Calculated properties

compound & symmetry & system & method & remark & result \\
\hline
FePtCu2 & I-4m2 & Zn substitutional on Pt, 1/8 substitution & r²SCAN+rVV10 & - & near-Fermi-level density of states (DOS, window half-width ≈ 0.4 eV) 0.560 states/eV per atom; spin polarisation of the electronic states near the Fermi level -53.75 %; total spin moment per cell 28.11 μB; largest local spin magnetic moment μ_spin 3.333 μB \\
Sr2AuIn3 & Cm & - & GGA-PBEsol & - & near-Fermi-level density of states (DOS, window half-width ≈ 0.4 eV) 0.474 states/eV per atom \\
Mn3Ga2Al & Cmmm & neutral Mn vacancy defect (next to 4 Al, 4 Ga and 4 Mn), 36-atom simulation cell & GGA-PBEsol & - & near-Fermi-level density of states (DOS, window half-width ≈ 0.4 eV) 0.566 states/eV per atom; spin polarisation of the electronic states near the Fermi level -30.88 %; total spin moment per cell 40.08 μB; largest local spin magnetic moment μ_spin 2.523 μB \\
WPd12In3 & P4/mmm & neutral Pd vacancy (site 2 of 5), 32-atom cell & MS-B86bl & - & near-Fermi-level density of states (DOS, window half-width ≈ 0.4 eV) 0.507 states/eV per atom \\
CrNi7 & Fm-3m & Ag substitutional on Ni (next to 12 Ni), 1/28 substitution & r²SCAN+rVV10 & - & near-Fermi-level density of states (DOS, window half-width ≈ 0.4 eV) 1.181 states/eV per atom; spin polarisation of the electronic states near the Fermi level -25.75 %; total spin moment per cell 27.63 μB; largest local spin magnetic moment μ_spin 2.781 μB \\
V2FeNi3Zn6 & I4mm & - & GGA-PBEsol & doubtful & near-Fermi-level density of states (DOS, window half-width ≈ 0.4 eV) 0.746 states/eV per atom; spin polarisation of the electronic states near the Fermi level -24.08 %; largest local spin magnetic moment μ_spin 2.360 μB; VNi2Zn3–VFe2Zn3 mixing energy (P4/mmm endmembers as reference) 28.15 meV atom⁻¹ \\
MnCoPt4Ni8 & P-1 & - & HSE & doubtful: the run may have ended in a false, metastable or unconverged electronic or spin state & near-Fermi-level density of states (DOS, window half-width ≈ 0.4 eV) 0.295 states/eV per atom; spin polarisation of the electronic states near the Fermi level -18.11 %; largest local spin magnetic moment μ_spin 4.123 μB \\
Sr5InGe2 & Fmmm & - & r²SCAN+rVV10 & - & near-Fermi-level density of states (DOS, window half-width ≈ 0.4 eV) 0.716 states/eV per atom \\
PdF3 & P321 & - & GGA-PBEsol & - & near-Fermi-level density of states (DOS, window half-width ≈ 0.4 eV) 0.435 states/eV per atom \\
SbVO4 & P21/c & - & GGA-PBEsol & not the ground state & near-Fermi-level density of states (DOS, window half-width ≈ 0.4 eV) 0.351 states/eV per atom; spin polarisation of the electronic states near the Fermi level 64.97 %; isotropic shear modulus μ (Hill approximation) 101.2 GPa; polycrystalline Young's modulus (Hill) 260.2 GPa; largest local spin magnetic moment μ_spin 1.495 μB; Poisson's ratio from the Hill-averaged bulk and shear moduli 0.286 \\
TiV2Se6 & - & two-dimensional crystal & r²SCAN & - & near-Fermi-level density of states (DOS, window half-width ≈ 0.4 eV) 0.370 states/eV per atom; spin polarisation of the electronic states near the Fermi level 69.52 %; largest local spin magnetic moment μ_spin 1.342 μB \\
Mg2VIn3S8 & R-3m & neutral interstitial Mg, 28-atom simulation cell & GGA-PBEsol & - & near-Fermi-level density of states (DOS, window half-width ≈ 0.4 eV) 0.215 states/eV per atom; spin polarisation of the electronic states near the Fermi level 67.78 %; total spin moment per cell 5.468 μB; largest local spin magnetic moment μ_spin 2.129 μB \\
Nb2Mo2S3Se5 & P3m1 & - & HSE & - & near-Fermi-level density of states (DOS, window half-width ≈ 0.4 eV) 0.353 states/eV per atom \\
Ti6PdIn & Pm-3 & Pt substitutional on Pd, 1/4 substitution & r²SCAN-L & - & near-Fermi-level density of states (DOS, window half-width ≈ 0.4 eV) 1.278 states/eV per atom \\
AuCu6Sn5 & Pm & neutral Sn-on-Cu antisite (next to 1 Au, 2 Cu and 5 Sn), 24-atom cell & HSE12s & - & near-Fermi-level density of states (DOS, window half-width ≈ 0.4 eV) 0.286 states/eV per atom \\
ordered Zr0.5Ti0.5Fe & P4/mmm & vanadium substitutional on Ti, 1/8 substitution & r²SCAN+SOC & - & near-Fermi-level density of states (DOS, window half-width ≈ 0.4 eV) 0.669 states/eV per atom \\